DFT results

Q: What does mBEEF give for a neutral V$_{\mathrm{Ta}}$ center (site 1 of 2) in SnTa$_{3}$ [P4/mmm] (32-atom cell, Sn-rich) (remark: doubtful: it includes the strain energy of another functional's geometry)?
A: The E$_{f}$ is 2.6 eV.

Task: estimate the DFT-PBEsol result for a neutral La-on-Cu antisite (4-fold site) in CaLa2Cu4Si4 [Immm] (33-atom cell, from the pure elements).
Answer: E$_{f}$ 2.6 eV

Task: estimate the DFT-r2SCAN result for a neutral N$_{\mathrm{i}}$ center in hollandite Cr$_{4}$KO$_{8}$ (26-atom cell, from the pure elements).
Answer: E$_{f}$ 4.0 eV

Q: What does PET-OMat-S (machine-learned potential) give for a neutral V$_{\mathrm{N}}$ center (next to 6 Cr) in CCr$_{2}$Hf$_{4}$N$_{5}$ [P-3m1] (48-atom cell, from the pure elements)?
A: The E$_{f}$ is 1.3 eV.

Task: estimate the DFT-r2SCAN result for a neutral Si$_{\mathrm{Te}}$ center in La$_{5}$Si$_{2}$Te [Fmmm] (32-atom cell, from the pure elements) (remark: doubtful: this method may have relaxed the cell to another structure than the given one).
Answer: E$_{f}$ 2.0 eV

Q: What does DFT-PBEsol give for a neutral V$_{\mathrm{Te}}$ center in ullmannite-type BiIrTe (48-atom cell, from the pure elements)?
A: The E$_{f}$ is 3.9 eV.

Task: estimate the r²SCAN+SOC result for a neutral Nb$_{\mathrm{Ta}}$ center in NbSbTa$_{2}$ [P4$_{2}$/mmc] (32-atom cell, from the pure elements) (remark: doubtful: it includes the strain energy of another functional's geometry).
Answer: E$_{f}$ -0.3 eV

Q: What does MACE-MPA-0 (machine-learned potential) give for a neutral V$_{\mathrm{Ti}}$ center (12-fold site) in NTi$_{4}$ [Pm-3m] (35-atom cell, N-rich)?
A: The E$_{f}$ is 0.9 eV.

Task: estimate the PET-OMAD-S (machine-learned potential) result for a neutral V$_{\mathrm{Sb}}$ center (site 1 of 2) in La$_{8}$Sb$_{5}$Te [I-4] (28-atom cell, from the pure elements).
Answer: E$_{f}$ 2.7 eV

Task: estimate the DFT-HSE06 result for a neutral V$_{\mathrm{Nb}}$ center in HfNb$_{2}$Ta$_{2}$ [R-3m] (35-atom cell, from the pure elements) (remark: doubtful: it includes the strain energy of another functional's geometry).
Answer: E$_{f}$ 1.6 eV

Q: What does DFT-HSE06 give for a neutral V$_{\mathrm{K}}$ center (5-fold site) in AsK [P2$_{1}$2$_{1}$2$_{1}$] (32-atom cell, K-rich) (remark: doubtful: it includes the strain energy of another functional's geometry)?
A: The E$_{f}$ is 1.7 eV.

Task: estimate the DFT-r2SCAN result for a neutral Bi$_{\mathrm{Eu}}$ center in Bi$_{2}$ClEuO$_{4}$ [P4/mmm] (32-atom cell, from the pure elements) (remark: doubtful: it includes the strain energy of another functional's geometry).
Answer: E$_{f}$ 5.5 eV

Task: estimate the GAM result for a neutral V$_{\mathrm{S}}$ center in ORb$_{2}$S$_{2}$Zn$_{2}$ [C2/m] (28-atom cell, from the pure elements) (remark: doubtful: it includes the strain energy of another functional's geometry).
Answer: E$_{f}$ 3.0 eV

Q: What does DFT-HSE06 give for a neutral V$_{\mathrm{P}}$ center (next to 6 Hf and 3 Rh) in HfPRh [P31m] (27-atom cell, from the pure elements) (remark: doubtful: it includes the strain energy of another functional's geometry)?
A: The E$_{f}$ is 4.4 eV.

Q: What does DFT-HSE06 give for a neutral V$_{\mathrm{In}}$ center in BaIn$_{2}$Sb [P4mm] (32-atom cell, from the pure elements) (remark: doubtful: it includes the strain energy of another functional's geometry)?
A: The E$_{f}$ is 0.4 eV.

Q: What does PET-OMat-S (machine-learned potential) give for a neutral V$_{\mathrm{Se}}$ center in GaNb$_{4}$Se$_{2}$Te$_{6}$ [Imm2] (26-atom cell, from the pure elements)?
A: The E$_{f}$ is 3.6 eV.

Task: estimate the r²SCAN+SOC result for a neutral V$_{\mathrm{Pt}}$ center (8-fold site) in HfPt$_{3}$Si$_{4}$Y$_{2}$ [P-4m2] (30-atom cell, from the pure elements) (remark: doubtful: it includes the strain energy of another functional's geometry).
Answer: E$_{f}$ 3.4 eV

Task: estimate the DFT-PBEsol result for a neutral Zn$_{\mathrm{Co}}$ center in CoPtZn$_{2}$ [P4/mmm] (32-atom cell, from the pure elements).
Answer: E$_{f}$ -0.5 eV

Q: What does DFT-r2SCAN give for a neutral Li$_{\mathrm{i}}$ center in cubic perovskite thallium manganese chloride (30-atom cell, from the pure elements)?
A: The E$_{f}$ is 0.3 eV.

Q: What does MACE-MPA-0 (machine-learned potential) give for a neutral O vacancy (site 4 of 5) in Sc3IrO7 [C2221] (44-atom cell, from the pure elements) (remark: not the ground state)?
A: The E$_{f}$ is 2.1 eV.

Q: What does PET-OMAD-S (machine-learned potential) give for a neutral Ti interstitial in TiMo3Te8 [P-6m2] (36-atom cell, from the pure elements) (remark: doubtful: it includes the strain energy of another functional's geometry)?
A: The E$_{f}$ is 1.1 eV.

Q: What does DFT-HSE06 give for a neutral Mg vacancy (site 3 of 4) in Mg4Ni5Sn6 [Cm] (45-atom cell, from the pure elements) (remark: doubtful: it includes the strain energy of another functional's geometry)?
A: The E$_{f}$ is 2.2 eV.

Task: estimate the DFT-r2SCAN result for a neutral Mg$_{\mathrm{Zr}}$ center in Mg$_{2}$Pd$_{3}$Zr$_{3}$ [P6$_{3}$/mcm] (32-atom cell, from the pure elements).
Answer: E$_{f}$ 0.1 eV

Task: estimate the DFT-r2SCAN result for a neutral P$_{\mathrm{i}}$ center in Al$_{3}$In$_{2}$P$_{4}$Sb [Cm] (30-atom cell, from the pure elements).
Answer: E$_{f}$ 2.7 eV

Q: What does r²SCAN+rVV10 give for a neutral V$_{\mathrm{Ge}}$ center (next to 1 Si and 3 Sn) in Ge$_{2}$SiSn [P3m1] (32-atom cell, from the pure elements) (remark: doubtful: it includes the strain energy of another functional's geometry)?
A: The E$_{f}$ is 1.7 eV.

Q: What does PET-MAD-S 1.6 (machine-learned potential) give for a neutral V$_{\mathrm{Ti}}$ center in LaSb$_{2}$Ti [P4/nmm] (32-atom cell, from the pure elements)?
A: The E$_{f}$ is 1.0 eV.

Task: estimate the DFT-r2SCAN result for a neutral Ga$_{\mathrm{In}}$ center (site 2 of 2) in Al$_{2}$Ga$_{3}$In$_{3}$P$_{8}$ [P-4] (32-atom cell, from the pure elements).
Answer: E$_{f}$ -0.2 eV

Q: What does MS-B86bl give for a neutral V$_{\mathrm{P}}$ center (site 2 of 5) in Al$_{3}$AsIn$_{3}$P$_{5}$ [P1] (24-atom cell, from the pure elements) (remark: doubtful: it includes the strain energy of another functional's geometry)?
A: The E$_{f}$ is 3.0 eV.

Task: estimate the DFT-HSE06 result for a neutral Mg$_{\mathrm{In}}$ center in In$_{2}$Mg$_{3}$Pd$_{4}$ [P-3m1] (36-atom cell, from the pure elements) (remark: doubtful: it includes the strain energy of another functional's geometry).
Answer: E$_{f}$ 0.0 eV

Task: estimate the DFT-PBEsol result for a neutral Al$_{\mathrm{Zn}}$ center in AlO$_{4}$VZn [Imma] (28-atom cell, from the pure elements).
Answer: E$_{f}$ -2.2 eV

Q: What does rev-vdW-DF2 give for a neutral V$_{\mathrm{Pt}}$ center (12-fold site) in PPt$_{3}$Y [Pm] (30-atom cell, from the pure elements) (remark: doubtful: it includes the strain energy of another functional's geometry)?
A: The E$_{f}$ is 1.6 eV.

Task: estimate the DFT-r2SCAN result for a neutral V$_{\mathrm{Zn}}$ center (site 2 of 2) in MnNiZn$_{6}$ [P4/mmm] (32-atom cell, from the pure elements).
Answer: E$_{f}$ 1.1 eV